[DFT-PBEsol] Pt₅Al (C2/m, no. 12): lowest zone-center optical phonon frequency (negative if imaginary) = 54.92 cm⁻¹
[DFT-PBEsol] Ca4BiTe2I (I4/mmm): lowest zone-center optical phonon frequency (negative if imaginary) = 47.32 cm⁻¹
[PET-OMat-S (machine-learned potential)] Mn₂CoNi (I-4m2, no. 119): lowest zone-center optical phonon frequency (negative if imaginary) = 192.5 cm⁻¹
[PET-OMat-S (machine-learned potential)] Co₃PtNi₂ (I4₁/amd, no. 141): lowest zone-center optical phonon frequency (negative if imaginary) = 84.07 cm⁻¹